Calculated properties

[r2SCAN] scandium indium yttrium nitride Sc₅InY₂N₈ in Pm: volumetric mass density = 5.259 g cm⁻³, average nearest-neighbor distance ⟨dNN⟩ = 2.279 Å, cell parameter a = 5.687 Å, b = 3.277 Å, unit-cell parameter c = 10.83 Å, β (conventional cell) = 99.96 °
[r2SCAN] lutetium scandium yttrium oxide LuScY₂O₆ in Cm: volumetric mass density = 5.822 g cm⁻³, average nearest-neighbor distance ⟨dNN⟩ = 2.133 Å, cell parameter a = 12.48 Å, b = 3.343 Å, unit-cell parameter c = 7.075 Å, avg. distance from Sc to its 4 NNs = 2.121 Å
[PBE] ordered Ba₀.₅Sr₀.₅Al₄ in C2/m: volumetric mass density = 3.173 g cm⁻³, average nearest-neighbor distance ⟨dNN⟩ = 2.830 Å, cell parameter a = 12.17 Å, b = 4.520 Å, unit-cell parameter c = 9.023 Å, β (conventional cell) = 111.7 °
[PBE+D3(BJ)] calcium magnesium chloride CaMg₃Cl₈ in C2/m: volumetric mass density = 2.331 g cm⁻³, average nearest-neighbor distance ⟨dNN⟩ = 2.533 Å, cell parameter a = 11.67 Å, b = 7.476 Å, unit-cell parameter c = 8.713 Å, β (conventional cell) = 132.0 °
[PBE] BaSeS in Cc: volumetric mass density = 4.296 g cm⁻³, average nearest-neighbor distance ⟨dNN⟩ = 2.600 Å, cell parameter a = 9.522 Å, b = 4.912 Å, unit-cell parameter c = 9.283 Å, β (conventional cell) = 117.8 °
[PBEsol] cadmium magnesium zinc telluride CdMg₂Zn₂Te₅ in Pm: volumetric mass density = 4.929 g cm⁻³, average nearest-neighbor distance ⟨dNN⟩ = 2.693 Å, cell parameter a = 7.755 Å, b = 4.446 Å, unit-cell parameter c = 18.38 Å, β (conventional cell) = 98.62 °
[PBEsol] K5NaSb2O8 in P2: volumetric mass density = 3.839 g cm⁻³, average nearest-neighbor distance ⟨dNN⟩ = 2.208 Å, cell parameter a = 5.651 Å, b = 7.426 Å, unit-cell parameter c = 6.303 Å, β (conventional cell) = 105.3 °
[PBEsol] ordered BeTe₀.₅Se₀.₅ in P4̄m2: volumetric mass density = 4.806 g cm⁻³, average nearest-neighbor distance ⟨dNN⟩ = 2.296 Å, avg. distance from Te to its 4 NNs = 2.394 Å, avg. distance from Se to its 4 NNs = 2.264 Å